According to SevenNet-0 (machine-learned potential), hexagonal tantalum diboride has an elastic constant C44 of 68.21 GPa, a Poisson's ratio (Hill average) of 0.357, a longitudinal speed of sound in a polycrystal of 5.989 km/s, a transverse speed of sound in a polycrystal of 2.824 km/s and an elastic Debye temperature of 450.6 K. Experimentally, it has a Debye temperature of 545 K.